DFT results

crystal & case & functional & remark & result \\
\hline
pristine Al(111) & ordered monolayer of the thiol C7H8S (R-SH → RS* + ½ H2, R = benzyl), packing density 4.15 molecules/nm², 2 per supercell & BEEF-vdW on rev-vdW-DF2 geometries & not checked against measurements; a thicker slab binds a little more weakly & ΔE_rxn per molecule (vs uncoated surface + gas, negative if favourable) -1.31 eV \\
N2H4(ads) → NH2NH(ads) + H(ads) on Mo(110) at an I precoverage of 6.2 nm⁻² & in-plane cell area 1.12 nm² & rev-vdW-DF2 & this method missed its lab check on clean surfaces' barriers; any barrier to entering the layer is left out & transition-state level on the energy profile, with the gas-phase reactant as zero -0.36 eV \\
amorphous SiO2 structure of typical density obtained via bond-switching moves & reaction Si-O + HCl → Si-Cl + H-O of one molecule with one Si-O bond, for one representative 1.62 Å Si–O bond, attacked Si coordinated by 4 O, leaving O by 2 Si, Si–O–Si angle 156° & PBE0-D3(BJ) on r2SCAN+rVV10 geometries & barely checked against measurements; the glass is a bond-switching model; probably about 0.2 eV too low, to judge by coupled cluster on molecules; the attacked bond doesn't fully break & transition-state energy relative to the gas-phase molecule and pristine glass 1.71 eV; activation energy relative to the molecule's lowest-energy state next to the bond 2.12 eV \\
Ga2O3 with an amorphous structure & O atom (bonded to 3 Ga; 3.24 Å from the defect) at an O vacancy holding two H (charge +2; as one H on metal and a hydroxyl; the missing O was bonded to 3 Ga; nearest metals Ga at 1.7 Å, Ga at 2.1 Å, Ga at 2.9 Å, Ga at 3.3 Å and Ga at 3.4 Å) & DFT-r2SCAN & not checked against measurements; a learned potential made the glass; without the cell's charged background, about 0.2 eV higher per unit of positive charge; with the core hole its sign may differ & initial-state O 1s core-level binding energy shift relative to the O average in the defect-free film 0.33 eV; O 1s binding energy shift without final-state effects, relative to the same atom in the absence of the defect 0.07 eV \\
zircon (ZrSiO4) & Cd_Zr center & r2SCAN with HSE06 band edges + a polaron self-interaction correction & a charge may not be stable; such peaks were too low in GaN & vertical emission energy for radiative electron capture by the -1 state 3.96 eV \\
gallium zinc oxide (amorphous, 1 Ga per 1 Zn) & 18 O atoms (those within 4 Å of the defect) at an O vacancy holding two H (charge 0; as two H on metals; the missing O was bonded to 2 Ga and 1 Zn; nearest metals Ga at 1.8 Å, Zn at 2.0 Å, Zn at 3.0 Å, Zn at 3.1 Å and Ga at 3.2 Å) & DFT-r2SCAN & not checked against measurements; a learned potential made the glass; includes a lasting rearrangement of the glass & mean O 1s binding energy shift in the initial-state approximation, relative to the same atoms without the defect 0.03 eV \\
O vacancy near the amorphous La2O3/amorphous SiO2 interface & d = 6.1 Å from interface 1 into a-La2O3, local coordination 4 × La & HISS & one site in one model; includes a wider rearrangement of the stack; not converged with the cell's size; the same calculation in HSE06 missed its lab check & effective correlation energy U_eff at charge state 0 0.04 eV \\
amorphous In-Zn oxide (In:Zn = 1:3) & Zn atom (neighbours O at 1.92, 1.97 and 2.27 Å; H at 1.59 Å; nearest metal Zn at 2.56 Å; 1.59 Å from the defect) at interstitial H (charge -1; as H on metal; nearest metals Zn at 1.6 Å, Zn at 1.7 Å, In at 3.0 Å, Zn at 3.0 Å and In at 3.1 Å) & DFT-r2SCAN & not checked against measurements; a learned potential made the glass; the structure isn't a minimum in HSE06; usually not the lowest form at this charge; without the cell's charged background, about 0.2 eV higher per unit of positive charge; with the core hole its sign may differ & initial-state Zn 1s core-level binding energy shift relative to the Zn average in the defect-free film 0.66 eV; Zn 1s binding energy shift without final-state effects, relative to the same atom in the absence of the defect 0.12 eV \\
HCO adsorbed on Rh(211) precovered with 1.7 (MeCp) per nm² & 1.78 nm² cell & r2SCAN+rVV10//rev-vdW-DF2 & the same calculation in rev-vdW-DF2 missed its lab check on clean surfaces; the layer rearranges into a lower form than its reference; the slab's lower magnetic state isn't used; the clean surface's cell may differ in width & E_ads − E_ads(clean surface), positive if weaker 0.12 eV \\
borophosphosilicate glass with a 3:2:14 molar ratio of boron to phosphorus to silicon (model composition Si28B6P4O75) & reaction B-O + H2S → B-SH + H-O of one molecule with one B-O bond, at one 1.38 Å bond picked as typical, with the attacked B bonded to 3 O, and the leaving O to 1 B and 1 P at an angle of 142° to the bond, before the molecule comes & r2SCAN+rVV10 & the glass is a bond-switching model & Bader charge on B at the site of attack 2.43 e; net Bader charge on the departing O -1.59 e \\
amorphous In-Ga-Zn oxide (In:Ga:Zn = 3:1:1) & In atom (bonded to 5 O; to 6 O without the defect; 3.79 Å from the defect) at interstitial H (charge -1; as H on metal; nearest metals Zn at 1.7 Å, In at 1.8 Å, Zn at 2.8 Å, Ga at 3.1 Å and In at 3.2 Å) & DFT-r2SCAN & not checked against measurements; a learned potential made the glass; usually not the lowest form at this charge; without the cell's charged background, about 0.2 eV higher per unit of positive charge; with the core hole its sign may differ & initial-state In 1s core-level binding energy shift relative to the In average in the defect-free film 0.03 eV; In 1s binding energy shift without final-state effects, relative to the same atom in the absence of the defect -0.05 eV \\
amorphous-phase TeO2 & reaction Te-O + NH3 → Te-NH2 + H-O of one molecule with one Te-O bond, one bond selected for low E_product, r = 2.12 Å, θ(Te–O–Te) = 141°, nearest neighbors of attacked Te: 4 O, of leaving O: 2 Te & transition-state theory on r2SCAN+rVV10 & not checked against measurements; a learned potential made the glass; other bonds change too; the highest of 2 saddles; rough, as the saddle's unstable mode wasn't resolved; no tunnelling or back reaction & base-10 logarithm of the ZPE-inclusive rate prefactor in s⁻¹ at 900 °C 12.7 \\